- wurtzite GaN (space group P6₃mc), nearest-neighbor In(Ga)–V(Ga) pair, charge 0, spin 3/2, about Cs symmetry, nucleus: Ga with 4 N at 1.92 to 1.95 Å, 3.88 Å from the atom with the most spin, mean of 2 alike: HSE (remark: the isotropic part lacks core polarization) isotropic ⁶⁹Ga hyperfine coupling a -33.5 MHz, axial ⁶⁹Ga hyperfine coupling b (A∥ = a + 2b) -0.30 MHz
- ZB GaAs, Irᵢ, charge +2, spin 1/2, about Cs symmetry, nucleus: Ga with 4 As at 2.46 to 2.47 Å, 4.14 Å from the atom with the most spin: HSE (remark: rough, as it's sensitive to the k-mesh; the isotropic part lacks core polarization) isotropic ⁶⁹Ga hyperfine coupling a 87.3 MHz, axial ⁶⁹Ga hyperfine coupling b (A∥ = a + 2b) 6.21 MHz
- zinc-blende GaP (space group F4̄3m), nearest-neighbor N(P)–V(P) pair, charge 0, spin 1/2, about C1 symmetry, nucleus: Ga with 4 P at 2.36 to 2.37 Å, 3.93 Å from the atom with the most spin: PBEsol on HSE06 geometries (remark: this charge is never the stable one; the isotropic part lacks core polarization) isotropic ⁶⁹Ga hyperfine coupling a 82.4 MHz, axial ⁶⁹Ga hyperfine coupling b (A∥ = a + 2b) 4.04 MHz
- c-In₂O₃, nearest-neighbor Ga(In)–Ga(In) pair, charge +1, spin 1/2, on the In site with 6 O at a mean 2.18 Å and the In site with 6 O at a mean 2.19 Å, about C1 symmetry, nucleus: Ga with 6 O at 1.97 to 2.09 Å, part of the defect, 2.08 Å from the atom with the most spin: HSE (remark: the isotropic part lacks core polarization) isotropic ⁶⁹Ga hyperfine coupling a -53.4 MHz, axial ⁶⁹Ga hyperfine coupling b (A∥ = a + 2b) 0.73 MHz
- monoclinic Ga₂O₃, nearest-neighbor Be(Ga)–Hᵢ pair, charge +1, spin 1/2, on the Ga site with 4 O at a mean 1.84 Å, about C1 symmetry, nucleus: Ga with 6 O at 1.91 to 2.11 Å, 2.11 Å from the atom with the most spin: HSE (remark: the isotropic part lacks core polarization) isotropic ⁶⁹Ga hyperfine coupling a -34.3 MHz, axial ⁶⁹Ga hyperfine coupling b (A∥ = a + 2b) -0.38 MHz
- alpha-Al₂O₃ (space group R3̄c), nearest-neighbor Ga(Al)–Zn(Al) pair, charge +1, spin 1, about C1 symmetry, nucleus: Ga with 6 O at 1.88 to 2.08 Å, part of the defect, 4.92 Å from the atom with the most spin: PBEsol on HSE06 geometries (remark: HSE06, which gave the structure, may spread the hole too far; the isotropic part lacks core polarization) isotropic ⁶⁹Ga hyperfine coupling a -9.90 MHz, axial ⁶⁹Ga hyperfine coupling b (A∥ = a + 2b) 0.41 MHz